Calculated properties

crystal & system & theory & remark & reaction enthalpy at 298 K [kJ/mol] \\
\hline
gas-phase reaction Ir(thd)(C2H4)2 + NH3 → Ir(NH2)(C2H4)2 + Hthd & thd: 2,2,6,6-tetramethyl-3,5-heptanedionato & r2SCAN-D4//PBE0-D3(BJ) & not checked against measurements & 163.7 \\